When the Be$_\text{C}$–Si$_\text{C}$ center in cubic C (Fd$\bar{3}$m) (charge 0, atom: Be with 6 C at 1.62 to 1.95 Å and 1 Si at 1.95 Å, part of the defect) is calculated with r2SCAN ΔSCF (remark: such values missed their lab check, which had only other elements; one k-point can split like atoms by about 0.3 eV; functionals differ on Be's initial-state shifts), the initial-state contribution to the Be 1s core-level shift relative to substitutional Be on the C site in charge state -2 is 6.65 eV and the final-state contribution to the Be 1s core-level shift relative to Be on the C site in charge state -2 is 0.03 eV.
We ran r2SCAN ΔSCF on B on Be's site in wurtzite BeO (P63mc) (charge +1, atom: Be with 4 O at 1.63 to 1.72 Å, 2.7 Å from the defect) (remark: such values missed their lab check, which had only other elements; functionals differ on Be's initial-state shifts) and found that its initial-state Be 1s binding-energy shift with respect to the pristine crystal is 0.81 eV and its ΔE$_B$(Be 1s) due to final-state effects (vs. the pristine host) is 0.00 eV.